First-principles data

r2SCAN meta-GGA predicts that hexagonal AuAg5 (P-62m, #189) has a length of lattice vector a of 5.007 Å and a lattice constant c of 4.790 Å.
optB86b-vdW predicts that BiSbAs2 (Pm) has an average DOS within approximately ±0.4 eV of the Fermi level of 0.165 states/eV per atom.
r2SCAN meta-GGA predicts that iodine-site tellurium (Te_I) (1-fold site) in orthorhombic RbC2N2I3 (Pmmn, #59) (on 1 of 12 sublattice sites) has a total spin magnetic moment of the cell of 1 Bohr magnetons and a maximum local spin moment of 0.195 Bohr magnetons.
PET-OMat-S (machine-learned potential) predicts that monoclinic PtCo3Ge4 (Pm, #6) has a Debye temperature ΘD from the average sound velocity of 353.9 K.
HSE06 hybrid DFT gives neutral interstitial germanium (Ge_i) in tetragonal ScRu2Ge2 (I4/mmm, #139) (supercell size: 25 atoms) an average DOS within approximately ±0.4 eV of the Fermi level of 0.321 states/eV per atom.
HSEsol predicts that Hf3ZrBi2P2 (P3m1) has a theoretical VBM–CBM gap of 0.0 eV.
rVV10+SOC gives a (0001)-oriented slab of CoCu4 (~10 Å thick ({111} of the parent cubic lattice)) a work function φ of 5.1 eV.
GGA-PBEsol gives oxygen-site phosphorus (P_O) (1-fold site) in rhombohedral Ag3AsO4 (R3c, #161) (on 1 of 16 sublattice sites) a substitution energy E_sub of 1.7 eV.
r2SCAN meta-GGA gives a (111)-oriented cubic K2VBr6 surface (Fm-3m, #225) (5.9 Å thin film) (remark: doubtful: the run may have ended in a false, metastable or unconverged electronic or spin state) an average DOS within approximately ±0.2 eV of the Fermi level of 0.541 states/eV per atom and a spin polarisation near the Fermi level of 99.95 %.
mBEEF predicts that lead-site indium (In_Pb) in hexagonal Zr5Pb3Sb (P63/mcm, #193) (on 1 of 12 sublattice sites) has an average DOS within approximately ±0.4 eV of the Fermi level of 0.525 states/eV per atom.
r2SCAN meta-GGA predicts that a (100)-oriented tetragonal FePdNi surface (I4mm, #107) (5.2 Å thin film) has a theoretical VBM–CBM gap of 0.0 eV.
r2SCAN meta-GGA gives neutral interstitial oxygen (O_i) in tetragonal W4MoO12 (I4/mmm, #139) (supercell size: 34 atoms) an average DOS within approximately ±0.4 eV of the Fermi level of 0.308 states/eV per atom, a spin polarisation near the Fermi level of -12.18 % and a maximum local spin moment of 1.166 Bohr magnetons.
PBEsol+SOC predicts that rhombohedral Mg2PbMnO6 (R3, #146) has a maximum local spin moment of 2.682 Bohr magnetons and a magnitude of the largest atomic orbital magnetic moment of 0.027 Bohr magnetons.
HSE06 hybrid DFT gives potassium-site calcium (Ca_K) in rhombohedral KAg2AlF6 (R-3, #148) (on 1 of 4 sublattice sites) a theoretical largest spacing between adjacent energy levels near the Fermi level of 3.888 eV and a theoretical occupied-unoccupied gap of 0.000 eV.
r2SCAN meta-GGA predicts that tetragonal NaBaAgSnS4 (I-4, #82) has a length of lattice vector a of 7.122 Å and a lattice constant c of 8.153 Å.
DFT-LDA gives tetragonal ordered Sr2Zn0.5Cd0.5Ge2OS6 (P-4, #81) (remark: doubtful) a directionally averaged hole effective mass (harmonic mean) of 1.593 m0.
MACE-MPA-0 (machine-learned potential) predicts that tetragonal Nb5Mo4Cu (P4/mmm, #123) (remark: without LO-TO splitting) has an ω_max(Γ) of 246 1/cm.
GGA-PBEsol gives Mn2FeAs (F-43m) a Debye temperature ΘD from the average sound velocity of 469.8 K.
HSE06 hybrid DFT gives a (110)-oriented orthorhombic Cu2HgGeSe2Te2 surface (Fmm2, #42) (11.9 Å thin film) a theoretical Eg^dir of 0.620 eV.
HSE06 hybrid DFT predicts that the (110) surface of Sc2InAlN4 (P4mm) (8.9 Å film) has a conduction band minimum below the vacuum level of 2.3 eV.
HSE06 hybrid DFT predicts that a neutral missing sulfur atom (v_S) (site 1 of 8) in a sheet of ordered Hf0.25Zr0.5Ti0.25S2 (supercell size: 36 atoms, reference: pure elements) (remark: doubtful: it includes the strain energy of another functional's geometry) has a defect formation enthalpy ΔHf of 3.3 eV.
GGA-PBEsol gives tetragonal Cs4RuO4 (I4/m, #87) (remark: not the ground state) an elastic modulus C44 of 4.79 GPa, a maximum local spin moment of 1.048 Bohr magnetons, a VRH Poisson's ratio of 0.329, a polycrystalline P-wave velocity of 2.572 km/s, a S-wave velocity of the polycrystalline material of 1.300 km/s and a Debye temperature ΘD from the average sound velocity of 150.9 K.
r2SCAN meta-GGA predicts that cubic TiCu2Al (Fm-3m, #225) has an average DOS within approximately ±0.4 eV of the Fermi level of 0.402 states/eV per atom.
SOGGA gives a neutral Cu vacancy (site 2 of 2) in BaNiCu2 (R3m) (32-atom cell, from the pure elements) (remark: doubtful: it includes the strain energy of another functional's geometry) a defect formation enthalpy ΔHf of 1.1 eV.
GGA-PBEsol predicts that hexagonal TaCrGe (P-62m, #189) has an elastic modulus C33 of 305.8 GPa, an elastic modulus C44 of 154.5 GPa, a VRH Poisson's ratio of 0.291, a polycrystalline P-wave velocity of 5.604 km/s, a S-wave velocity of the polycrystalline material of 3.043 km/s and a Debye temperature ΘD from the average sound velocity of 417.1 K.
r2SCAN meta-GGA predicts that Mn substituting for Ag (5-fold site) in Ag2Mo2O7 (P-1) (1 in 8) has a length of lattice vector a of 6.011 Å, a length of lattice vector b of 7.484 Å, a lattice constant c of 7.551 Å, an average nearest-neighbor distance at the 5-coordinate dopant site of 2.112 Å and a ΔV_atom/V_atom of -0.332 %.
DFT-LDA predicts that a neutral Al-on-Y antisite in Y2Au3Al4Sn (P-4m2) (40-atom cell) has an average DOS within approximately ±0.4 eV of the Fermi level of 0.327 states/eV per atom.
HISS predicts that zinc-site cobalt (Co_Zn) in orthorhombic ZnSiN2 (Pna21, #33) (on 1 of 8 sublattice sites) has a theoretical largest spacing between adjacent energy levels near the Fermi level of 5.383 eV, a theoretical occupied-unoccupied gap of 5.383 eV, a total spin magnetic moment of the cell of 3 Bohr magnetons and a maximum local spin moment of 2.587 Bohr magnetons.
GGA-PBEsol predicts that FeCoSi (Pnma) has an average DOS within approximately ±0.4 eV of the Fermi level of 1.139 states/eV per atom, a spin polarisation near the Fermi level of -27.81 % and a maximum local spin moment of 1.407 Bohr magnetons.
r2SCAN meta-GGA gives a (110)-oriented tetragonal Mg3TiNi4 surface (P4/mmm, #123) (6.3 Å thin film) a surface energy of 1.5 J m⁻².
MACE-MPA-0 (machine-learned potential) predicts that monoclinic MnFe3Co (Cm, #8) (remark: without LO-TO splitting) has an ω_max(Γ) of 258 1/cm.
HSEsol gives a (001)-oriented orthorhombic RbInPo surface (Cmcm, #63) (11.0 Å thin film) a theoretical Eg^dir of 1.113 eV.